DFT results

According to r²SCAN, a neutral K(i) center in K4CdBr6 in R-3c (44-atom cell, from the pure elements) has a formation energy of 0.2 eV.

At the PBEsol level, a neutral Tl(i) center in CsTlBr2 in R-3m (28-atom cell, from the pure elements) shows a formation energy of 1.6 eV.

At the PBEsol level, a neutral V(Te) center (next to 6 Sr) in ordered Sr0.8Ca0.2Te in I4/mmm (30-atom cell, from the pure elements) shows a formation energy of 4.1 eV.

At the LDA level, a neutral S(i) center in Ca3Sc3ZnS8 in R-3m (60-atom cell, from the pure elements) (remark: doubtful: it includes the strain energy of another functional's geometry) shows a formation energy of 0.5 eV.

At the PBEsol level, a neutral V(Ti) center in YTi2Al4 in I4/mmm (28-atom cell, from the pure elements) shows a formation energy of 2.5 eV.

According to PET-MAD-S 1.6 (machine-learned potential), a neutral Ga(P) center (site 2 of 4) in ordered Ga1.5Al0.5NP in P1 (32-atom cell, from the pure elements) has a formation energy of 3.3 eV.

According to r2SCAN-L, a neutral V(Ga) center in MgGa3 in Pm-3m (32-atom cell, Ga-rich) (remark: doubtful: it includes the strain energy of another functional's geometry) has a formation energy of 0.0 eV.

At the PBEsol level, a neutral Pt(Cu) center (next to 4 Au, 6 Cu and 2 Pt) in Pt2Au2Cu3 in P-1 (28-atom cell, from the pure elements) shows a formation energy of 0.2 eV.